[r2SCAN+rVV10] Sr2ZnSbN (P21/m): highest phonon frequency = 657 cm-1, highest longitudinal phonon frequency at gamma = 657 cm-1, mean phonon frequency = 176 cm-1, Debye temperature of the mean phonon frequency = 337 K, widest phonon gap = 258 cm-1, zero point energy = 32.7 meV/atom
[DFT (r2SCAN)] Li8TaO6 (P-1) (remark: without LO-TO splitting): highest zone-center phonon = 697 cm⁻¹
[HSE06 + SOC] beta-LiAl (Fd-3m): undoped Seebeck coefficient (300 K) = -15 μV/K, undoped Seebeck coefficient (600 K) = -19 μV/K, undoped Seebeck coefficient (900 K) = -22 μV/K
[DFT (r2SCAN)] LiGeBO4 (I-4): formation energy = -2.26 eV per atom